First-principles data

| formula | space group | case | theory | remark | most stable charge state (at the core, Fermi level at mid-gap) [e] | most stable charge state (in the bulk, Fermi level at mid-gap) [e] | transition level above the bulk valence band (+1/-1, in the bulk) [eV] |
|---|---|---|---|---|---|---|---|
| cadmium telluride (CdTe) | F-43m | H_i at the Cd-terminated core of the 30° Shockley partial, Burgers vector 1/6⟨112⟩, line along ⟨110⟩, glide plane (111), core structure: glide set, unreconstructed, one defect per 18.5 Å of line | HSE06 on r2SCAN geometries | not checked against measurements | -1 | 1 | 1.34 |